DFT results

According to r²SCAN+U+rVV10, cubic caesium hexafluoromanganate(IV) (Cs₂MnF₆) in Fm3̄m, #225 has a calculated band gap of 3.93 eV.

At the r²SCAN level, La2Pd2O5 in P42/m shows a formation energy from the elements of -2.40 eV per atom.